With r2SCAN+SOC, we obtain for neutral Sc_Rh in MgScRhPt [F-43m, no. 216] (supercell size: 32 atoms, reference: pure elements) a defect formation enthalpy ΔH_f of 1.62 eV. With DFT-PBEsol, we obtain for neutral V_Nb in NbPd9Al2 [P4/mmm, no. 123] (supercell size: 48 atoms, reference: pure elements) (remark: doubtful: the cells may differ in a second way, such as a distortion that only some of them made, so their differences needn't come from the stated change) a defect formation enthalpy ΔH_f of 3.16 eV. Calculations on neutral V_Mg (site 3 of 4) in Mg7CuO8 [P4/mmm, no. 123] (supercell size: 32 atoms, reference: pure elements) with DFT-PBEsol (remark: doubtful: a missing or small moment may come from starting with too little spin, or none) yield a defect formation enthalpy ΔH_f of 6.78 eV. Calculations on neutral V_Ga (4-fold site) in LaRuNiGa2 [P4/nmm, no. 129] (supercell size: 30 atoms, reference: pure elements) with DFT-r2SCAN (remark: doubtful: the cell's symmetry or starting geometry may have kept it from a lower structure) yield a defect formation enthalpy ΔH_f of 2.19 eV. Calculations on a neutral Te vacancy (site 2 of 2) in Cd6SSe3Te2 [Cm] (24-atom cell, from the pure elements) with DFT-HSE06 (remark: doubtful: it includes the strain energy of another functional's geometry) yield a defect formation enthalpy ΔH_f of 2.72 eV. Calculations on neutral Hg_i in RbLiHgF6 [P312, no. 149] (supercell size: 27 atoms, reference: pure elements) with PET-MAD-S 1.6 (machine-learned potential) yield a defect formation enthalpy ΔH_f of -4.48 eV. Calculations on neutral Vac_V (site 3 of 4) in V15Ru [Pm-3m, no. 221] (32-atom host supercell, Ru-rich regime) with r2SCAN+SOC yield a defect formation enthalpy ΔH_f of 2.82 eV. With DFT-HSE06, we obtain for neutral V_F in a sheet of YFBr2 (supercell size: 36 atoms, reference: pure elements) a defect formation enthalpy ΔH_f of 6.81 eV. Calculations on a neutral Mn vacancy (site 2 of 2) in MgMn2P2O8F2 [P1] (30-atom cell, from the pure elements) with DFT-r2SCAN (remark: doubtful: the cell isn't fully relaxed) yield a defect formation enthalpy ΔH_f of 7.52 eV. With DFT (LDA), we obtain for neutral V_F (site 2 of 3) in CrGe2F6 [P-1, no. 2] (supercell size: 36 atoms, reference: pure elements) (remark: doubtful: it includes the strain energy of another functional's geometry) a defect formation enthalpy ΔH_f of 4.73 eV. Calculations on neutral F_i in Cd6STe5 [P3m1, no. 156] (supercell size: 36 atoms, reference: pure elements) with DFT-PBEsol yield a defect formation enthalpy ΔH_f of -1.94 eV. Calculations on neutral V_Ag (next to 12 Ag) in RhAg7 [Fm-3m, no. 225] (32-atom host supercell, Ag-rich regime) with DFT (LDA) (remark: doubtful: it includes the strain energy of another functional's geometry) yield a defect formation enthalpy ΔH_f of 1.45 eV. With DFT-PBEsol, we obtain for a neutral La vacancy in CaLaAgSi3 [Fmmm] (24-atom cell, from the pure elements) a defect formation enthalpy ΔH_f of 4.12 eV. With DFT-HSE06, we obtain for neutral Au_i in Au2Zn3Sn2 [P63/mmc, no. 194] (supercell size: 42 atoms, reference: pure elements) (remark: doubtful: it includes the strain energy of another functional's geometry) a defect formation enthalpy ΔH_f of 0.79 eV. Calculations on a neutral Ga vacancy (9-fold site) in Sr3Ga3Al2 [P21/m] (32-atom cell, from the pure elements) with DFT-HSE06 (remark: doubtful: it includes the strain energy of another functional's geometry) yield a defect formation enthalpy ΔH_f of 1.36 eV. Calculations on neutral Pt_Zr in MgZrPtPd [F-43m, no. 216] (supercell size: 32 atoms, reference: pure elements) with r2SCAN+rVV10 yield a defect formation enthalpy ΔH_f of 1.43 eV. With DFT-HSE06, we obtain for neutral P_Al (site 1 of 6) in Al6P3AsSb2 [P3m1, no. 156] (supercell size: 48 atoms, reference: pure elements) a defect formation enthalpy ΔH_f of 1.84 eV. With r2SCAN-L, we obtain for neutral V_Pt (8-fold site) in LaPt4Ni [P-31m, no. 162] (supercell size: 36 atoms, reference: pure elements) (remark: doubtful: it includes the strain energy of another functional's geometry) a defect formation enthalpy ΔH_f of 1.91 eV. Calculations on a neutral Ta-on-Ru antisite (site 2 of 3) in Ti2Ta2Ru3Cu [R3m] (32-atom cell, from the pure elements) with optB88-vdW (remark: doubtful: it includes the strain energy of another functional's geometry) yield a defect formation enthalpy ΔH_f of 0.71 eV. Calculations on neutral V_F (site 1 of 3) in CsSnF3 [Pnma, no. 62] (supercell size: 40 atoms, reference: pure elements) with DFT-PBEsol yield a defect formation enthalpy ΔH_f of 4.99 eV. Calculations on neutral V_O (next to 1 As and 2 Co) in CoAsO4 [Pnc2, no. 30] (supercell size: 48 atoms, reference: pure elements) with DFT-HSE06 yield a defect formation enthalpy ΔH_f of 3.55 eV. Calculations on neutral V_Ga (site 1 of 3) in Ga3AlP3Sb [Pmm2, no. 25] (supercell size: 32 atoms, reference: pure elements) with DFT-r2SCAN (remark: doubtful) yield a defect formation enthalpy ΔH_f of 2.64 eV. Calculations on neutral Mg_Zn (site 1 of 4) in MgHgZn4S6 [P3m1, no. 156] (supercell size: 36 atoms, reference: pure elements) with MACE-MPA-0 (machine-learned potential) yield a defect formation enthalpy ΔH_f of -1.22 eV. Calculations on neutral V_Pt in YPt2Zn [P4/mmm, no. 123] (supercell size: 32 atoms, reference: pure elements) with OFR2 (remark: doubtful: it includes the strain energy of another functional's geometry) yield a defect formation enthalpy ΔH_f of 1.73 eV.